DFT results

- intermetallic Ca2Pt3AgGa4 (space group P-4m2): r²SCAN nearest-neighbour bond length d(Pt–Ga) 2.46 Å, nearest-neighbour bond length d(Ag–Ga) 2.56 Å, nearest-neighbour bond length d(Ca–Pt) 3.26 Å
- barium iridium osmium oxide (BaIrOsO6) (space group Imma): HSE largest absolute integrated magnetization in any Os atomic sphere 0.80 μB, largest absolute integrated magnetization in any Ir atomic sphere 0.46 μB
- Ce4ZrO10 (space group R-3m): r²SCAN splitting of the top two valence bands 0.12 eV
- intermetallic Ag7Zn5Sn (space group Imm2): r²SCAN reflectance at 450 nm 76 %, reflectance at 550 nm 76 %, reflectance at 633 nm 76 %, reflectance at 650 nm 75 %
- magnesium titanium sulfide (MgTi4S8) (space group C2/m): r²SCAN bulk modulus K 56 GPa
- MnSAt (space group Pmmn): r2SCAN+rVV10 bare plasma frequency ωpl 2.34 eV, rms electron group velocity at EF 3.77 ×10⁵ m/s, λ × ρ0 40.8 ×10⁻¹⁶ Ω m², smallest intraband plasma frequency 0.45 eV, maximum plasma frequency 3.09 eV, product of resistivity and electron mean free path along the most favourable axis 26.7 ×10⁻¹⁶ Ω m²
- Ba2Au6ZnGa (space group R-3m): r²SCAN 5p orbital population per Ba atom (occupied states) 6.0, barycentre of the filled part of the Ba 5p band referenced to the Fermi energy -14.21 eV, 5d orbital population per Au atom (occupied states) 9.8, barycentre of the filled part of the Au 5d band referenced to the Fermi energy -4.61 eV, 3d orbital population per Zn atom (occupied states) 10, barycentre of the filled part of the Zn 3d band referenced to the Fermi energy -7.59 eV
- scandium hafnium nitride (Sc2HfN2) (space group R-3m): r²SCAN magnetic moment 0.0 Bohr magnetons per atom
- magnesium vanadium fluoride (MgVF4) (space group Cmmm): r2SCAN+U dE_g/dP 15.3 meV/GPa, computed slope of Eg versus the natural logarithm of volume -1.61 eV, computed V(∂Eg^dir/∂V) -1.75 eV, logarithmic derivative of the magnetic moment with respect to volume 0.06, bulk modulus under hydrostatic loading 106 GPa
- Li4Ti3V5O16 (space group P1): r2SCAN+U energy above the convex hull 19 meV atom⁻¹, calculated density 4.01 g/cm^3
- yttrium uranium phosphide (YU3P4) (space group Cmmm): r²SCAN bare plasma frequency ωpl 3.02 eV, rms electron group velocity at EF 3.35 ×10⁵ m/s, λ × ρ0 22.9 ×10⁻¹⁶ Ω m², smallest intraband plasma frequency 2.77 eV, maximum plasma frequency 3.23 eV, product of resistivity and electron mean free path along the most favourable axis 18.1 ×10⁻¹⁶ Ω m²
- intermetallic YThPt6 (space group P4/mmm): r²SCAN 4d orbital population per Y atom (occupied states) 2.1, barycentre of the filled part of the Y 4d band referenced to the Fermi energy -3.40 eV, 6d orbital population per Th atom (occupied states) 2.8, barycentre of the filled part of the Th 6d band referenced to the Fermi energy -3.88 eV, 5f orbital population per Th atom (occupied states) 0.7, barycentre of the filled part of the Th 5f band referenced to the Fermi energy -2.88 eV
- CoIrTe4 (space group P2/m): r2SCAN+rVV10 elastic stiffness constant C44 32.4 GPa, elastic stiffness constant C55 19.3 GPa, elastic stiffness constant C66 20.5 GPa, elastic stiffness constant C15 -0.1 GPa, elastic stiffness constant C25 9.0 GPa, elastic stiffness constant C35 -9.3 GPa
- La2SbN (space group P4/nmm): r2SCAN+rVV10 mean atomic volume 27 Å3/atom
- Cs2K(CO3)2 (space group C2/m): r²SCAN enthalpy of formation -1.7 eV atom⁻¹
- rubidium yttrium neptunium telluride (Rb3Y3NpTe8) (space group R-3m), 237Np Mössbauer effect: r2SCAN+rVV10 isomeric shift of Np referred to NpAl2 4 mm/s